Computed values

Compound  Space group  Case  Functional  Isomer shift against CaSnO3 or SnO2 (Sn) [mm/s]  Quadrupole splitting (Sn) [mm/s]  Field gradient Vzz (Sn) [×10²¹ V/m²]  Field gradient's asymmetry (Sn)
Au1 Sn1 Y2  No. 38  119Sn Mössbauer resonance  r²SCAN  1.76  0.58  -6.89  0.22